Calculated properties

Formula; Case; Method; Remark; Longitudinal sound velocity v33^D [km s⁻¹]
Ga₀.₇₅Sc₀.₂₅N (wurtzite), Y content 12.5% of cation sites; relaxed lattice parameters and positions (zero stress), one Ga₃₀Sc₁₂Y₆N₄₈ SQS, no configurational averaging; HSE; not checked against measurements; 6.75